First-principles data

crystal & case & theory & remark & result \\
\hline
(101)-oriented alpha-cristobalite SiO$_2$ with 4.9 Q3 Si-OH surface sites per nm² & band of the Si-O stretch of OH bonded to Si (mixed with the bend of OH bonded to Si; motion of the slab's own bonds; the lower in wavenumber of 2 such; one mode per cell) at the reacting site after the step O-H* + HfCp2Cl2 → O-Hf(C5H5)2Cl* + HCl, 1.6 nm² cell & PBEsol & not checked against measurements; the product may have lower forms & out-of-plane IR intensity per cell 38 km/mol \\
hydroxylated anatase TiO2(001), with 4.7 terminal OH per nm² & reaction O-H* + SiH2(NEt2)2 → O-SiH2(NEt2)* + HNEt2 (first ligand exchange), 1.28 nm² cell & r2SCAN+rVV10 & the saddle covers only a later part of the step & transition-state interatomic distance of the H–N bond made in the reaction 1.04 Å; transition-state interatomic distance of the Si–O bond made in the reaction 2.50 Å; TS bond length of the O–H bond that is cleaved 1.73 Å; TS bond length of the Si–N bond that is cleaved 1.89 Å; lower bound on the imaginary frequency of the transition state 435 cm^-1 \\